Computed values

crystal  symmetry  theory  result
Ir4LaSr  F-43m, cubic  r²SCAN  mean Bader effective charge Q_B of Sr 1.31 e; mean Bader effective charge Q_B of La 1.54 e; mean Bader effective charge Q_B of Ir -0.71 e
AgF8Na2Tc  Cmmm, orthorhombic  r²SCAN  effective mass of electrons 4.10 m_e
CoMn2O9Sr3  C2/m, monoclinic  r2SCAN+U  ρ × λ (worst axis) 44.1 ×10⁻¹⁶ Ω m²; spin polarisation of the current -100 %
Cl8Cu2TlZr  P-1, triclinic  r2SCAN+rVV10  calculated minimum vertical gap between the valence and conduction bands 0.46 eV; calculated band gap including spin-orbit coupling 0.37 eV
Ag3F7Hg  Cm, monoclinic  r²SCAN  nearest-neighbour Hg–F distance 2.09 Å; nearest-neighbour Ag–F distance 2.10 Å
LiO2Y  Pnma, orthorhombic  r²SCAN  electron density-of-states effective mass 1.2 m_e; N_c at 300 K 3.2e+19 cm⁻³; CB1–CB2 separation 0.00 eV; hole eff. mass 3.8 m_e; valence-band density-of-states effective mass 5.9 m_e; effective density of states at the valence band edge at 300 K 3.6e+20 cm⁻³
Br4FeRb2  P-1, triclinic  r2SCAN+U+rVV10  average Bader volume of Rb 28.9 Å3; average Bader volume of Fe 14.2 Å3; average Bader volume of Br 42.2 Å3
GaRh4Sc3  R-3m, rhombohedral  r²SCAN  nearest-neighbour Sc–Rh distance 2.63 Å; nearest-neighbour Rh–Ga distance 2.70 Å
AlTe  P-3m1  r2SCAN+rVV10  elastic modulus c11 75.7 GPa; elastic modulus c12 19.4 GPa; elastic modulus c13 10.0 GPa; elastic modulus c33 24.5 GPa; elastic modulus c44 7.8 GPa; elastic modulus c14 -4.2 GPa
C15H12N2O3  P2_1, monoclinic  r2SCAN+rVV10  n(N 2p) per atom summed over filled states 3.4; centroid of the occupied N 2p PDOS (E_VBM = 0) -3.19 eV
PPt5Tl  P4/mmm, tetragonal  r²SCAN  heat of formation -0.29 eV per atom
FeIr3P4Y2  P-4m2, tetragonal  r²SCAN  ħω_p 2.05 eV; rms electron group velocity at E_F 2.45 ×10⁵ m/s; interconnect figure of merit ρλ 33.7 ×10⁻¹⁶ Ω m²; minimum plasma energy ħω_p 1.25 eV; plasma frequency along the direction where it is highest 2.35 eV; product of bulk resistivity and mean free path (ρ_0λ) along the optimal axis 26.7 ×10⁻¹⁶ Ω m²
CP3Se4Y8  R-3m, rhombohedral  r²SCAN  heat of formation -1.88 eV per atom
ClI2RbSr  P4/mmm, tetragonal  r2SCAN+rVV10 shifted to the HSE06 gap  energy at which direct absorption first reaches 1 per micrometre 4.91 eV; calculated excess of the optical onset over the energy gap 0.33 eV; energy at which direct absorption first reaches 10 per micrometre 5.54 eV; α_direct at λ = 589 nm 0.00 per μm; theoretical maximum power conversion efficiency of a 0.5 μm thick solar cell from direct absorption 0.0 %
Cs6PbI8  R-3  r2SCAN+rVV10  convex hull distance ΔE_hull 35 meV/atom; cohesive energy (E_coh) 2.86 eV per atom; mass density 4.31 g cm⁻³; formation energy per atom including spin-orbit coupling -1.537 eV per atom
Ba2NbS6V  C2/m, monoclinic  r²SCAN  effective mass of electrons along the crystallographic b axis 0.40 m_e; m_e* (2° from [100]) 1.2 m_e; electron m* at 2° relative to the a–b plane normal 9.6 m_e